{"formula": "Zn12W11TeO48", "sg": "C2", "xc": "r²SCANh", "formation energy [eV per atom]": -2.06}
{"formula": "Lu2Ir3B6", "sg": "Cmmm", "xc": "r2SCAN meta-GGA", "formation energy [eV per atom]": -0.70}
{"formula": "Y3GaTe2", "sg": "C2/m", "xc": "r2SCAN meta-GGA", "formation energy [eV per atom]": -1.33}
{"formula": "NaBi3O4Br2", "sg": "Cmcm", "xc": "r2SCAN meta-GGA", "formation energy [eV per atom]": -1.43}
{"formula": "Mg3PdCu", "sg": "Cmcm", "xc": "r²SCAN+rVV10", "formation energy [eV per atom]": -0.31}
{"formula": "SrBeSbH", "sg": "P3m1", "xc": "r²SCAN+rVV10", "formation energy [eV per atom]": -0.75}
{"formula": "LaIr2Ga3", "sg": "Cmcm", "xc": "r2SCAN meta-GGA", "formation energy [eV per atom]": -0.75}
{"formula": "Mg6AgIn3", "sg": "P21/m", "xc": "r2SCAN meta-GGA", "formation energy [eV per atom]": -0.11}
{"formula": "Sc3SbTe3", "sg": "I4132", "xc": "r²SCAN+rVV10", "formation energy [eV per atom]": -1.34}
{"formula": "Mg7Hg8Si17As32", "sg": "I-4", "case": "no spin", "xc": "r²SCANh", "formation energy [eV per atom]": -0.20}
{"formula": "Ra4Co3O10", "sg": "P21/c", "xc": "r2SCAN meta-GGA", "formation energy [eV per atom]": -2.02}
{"formula": "Y6RhBi2", "sg": "P-62m", "case": "no spin", "xc": "r2SCAN meta-GGA", "formation energy [eV per atom]": -0.72}
{"formula": "Ta2ReRu", "sg": "Fm-3m", "xc": "r2SCAN meta-GGA", "formation energy [eV per atom]": -0.44}
{"formula": "Pb31FeSe32", "sg": "Pm-3m", "xc": "r²SCAN+rVV10", "formation energy [eV per atom]": -0.64}
{"formula": "CrAl6", "sg": "Cmcm", "xc": "r2SCAN meta-GGA", "formation energy [eV per atom]": -0.04}
{"formula": "Y2GaTe", "sg": "P63/mmc", "xc": "r²SCAN+rVV10", "formation energy [eV per atom]": -1.03}
{"formula": "barium magnesium fluoride", "sg": "Cmcm", "xc": "r²SCAN+rVV10", "formation energy [eV per atom]": -4.06}
{"formula": "Sc2ZrN2", "sg": "Immm", "xc": "r2SCAN meta-GGA", "formation energy [eV per atom]": -1.68}
{"formula": "Sc9In6CTe18", "sg": "Cm", "case": "no spin", "xc": "r²SCAN+rVV10", "formation energy [eV per atom]": -0.95}
{"formula": "V2FeGe", "sg": "P42/mmc", "xc": "r2SCAN meta-GGA", "formation energy [eV per atom]": -0.28}
{"formula": "InGeSe3", "sg": "P-31m", "xc": "r²SCAN+rVV10", "formation energy [eV per atom]": -0.52}
{"formula": "YZr4N4", "sg": "Cm", "xc": "r²SCAN+rVV10", "formation energy [eV per atom]": -1.79}
{"formula": "Ta4Cr3", "sg": "P6/mmm", "xc": "r2SCAN meta-GGA", "formation energy [eV per atom]": 0.07}
{"formula": "Lu3Pt5", "sg": "P-62m", "xc": "r2SCAN meta-GGA", "formation energy [eV per atom]": -1.27}